{"formula": "α-cristobalite SiO2 (101) with silanol number αOH = 4.9 nm⁻² (single silanols)", "case": "Sb atom (in ClHSSb; bonded to Cl and S, and to O of the surface) of the adsorbed product of the step O-SbCl2* + H2S → O-SbCl(SH)* + HCl (earlier: SbCl3 binds at O-H and loses Cl as HCl), θ = 0.61 nm⁻²", "xc": "r²SCAN on r²SCAN+rVV10 geometries", "remark": "the product may have lower forms", "Bader charge of Sb (ground state) [e]": 1.64}
{"formula": "beta-Ga2O3", "case": "defect pair of zinc incorporated on the gallium sublattice and zinc incorporated on the gallium sublattice, charge -1, spin 1/2, on the Ga site with 4 O at a mean 1.84 Å and the Ga site with 4 O at a mean 1.84 Å, about Cs symmetry, nucleus: Ga with 4 O at 1.83 to 1.87 Å, 3.55 Å from the atom with the most spin, mean of 2 alike", "xc": "r²SCAN on HSE06 geometries", "remark": "the isotropic part lacks core polarization; in a test radical the isotropic part was over 25% off the all-electron value", "isotropic ⁶⁹Ga hyperfine coupling a [MHz]": -5.07, "axial ⁶⁹Ga hyperfine coupling b (A∥ = a + 2b) [MHz]": 0.50}
{"formula": "Mo transport along the (10-12)/[1-210] symmetric tilt grain boundary in hexagonal close-packed Ru", "xc": "r2SCAN", "remark": "this method missed its lab check", "segregation energy from its most stable site in bulk Ru (negative if bound) [eV]": -0.26}
{"formula": "Cu", "sg": "Fm-3m", "case": "solute Co on the (111) surface, unreconstructed, with the A step (close-packed, with a square microfacet), on the vicinal (557) surface with terraces 12.4 Å wide, one Co per 7.6 Å of step, relative to Co in place of a top-layer Cu atom in the terrace's middle", "xc": "LDA on rescaled PBEsol geometries", "remark": "not checked against measurements", "site energy (in place of a step-edge Cu atom) [eV]": 0.29, "site energy (in place of a top-layer Cu atom at the step's foot) [eV]": -0.07, "site energy (attached to the step as an adatom, with the extra Cu atom at the bulk's energy) [eV]": 0.79, "site energy (as an adatom on the terrace, with the extra Cu atom at the bulk's energy) [eV]": 1.77}
{"formula": "sixfold-coordinated site on the α-AlF3 (01-12) surface", "case": "reaction Al* + 3 F* + 3 Hdmae(g) → Al vacancy + Al(dmae)3(g) + 3 HF(g) (dmae = 2-dimethylaminoethoxide) at a top Al atom (originally bonded to 6 F), surface area of 1.92 nm² per cell", "xc": "rev-vdW-DF2//r²SCAN+rVV10", "remark": "r2SCAN+rVV10 missed its lab check on which materials etch", "overall reaction energy per atom removed [eV]": 4.73}
{"formula": "2H-stacked MoS2 (P63/mmc) in which carbon substitutes for 2.08% of the sulfur atoms (impurity density 7.7×10²⁰ cm⁻³)", "case": "periodically doped bulk layered solid, neutral dopants, cell held at the pristine r2SCAN+rVV10 size and shape, no spin-orbit interaction", "xc": "TASK on r²SCAN+rVV10 geometries", "remark": "not checked against measurements; one dopant per cell can't show mixed charge states", "number of free carriers per dopant in the host's bands": 0.00}
{"formula": "fluorine incorporated in place of oxygen in an amorphous In-Ga-O network (In-to-Ga ratio of 1 to 1)", "case": "site: O, original bonds: O–Ga 1.88 Å, O–Ga 1.90 Å, O–In 2.18 Å", "xc": "r2SCAN", "remark": "a learned potential made the glass; not checked against measurements; one site in one model; one of its charges may have a lower form; a lower form exists; may include the glass's own relaxation; it settled at another place or with other bonds", "transition level below conduction band (+1/-1) [eV]": -1.04}
{"formula": "a-InGaZnO (In:Ga:Zn = 3:2:1)", "case": "O atom (bonded to 4 In; 3.38 Å from the defect) at an O vacancy with one H 2.4 Å away (charge -1; as H on metal; the missing O was bonded to 1 In, 1 Ga and 2 Zn; the metals nearest to the vacant site are In at 1.7 Å, In at 1.9 Å, Ga at 2.5 Å, In at 2.5 Å and In at 3.4 Å)", "xc": "HSE06 on r²SCAN geometries", "remark": "such values missed their lab check; a learned potential made the glass; it may ionize in a larger cell; metals trap two of the electrons, and in HSE06 such forms are almost never as stable as charge +1", "quadrupole coupling C_Q of ¹⁷O [MHz]": -1.44}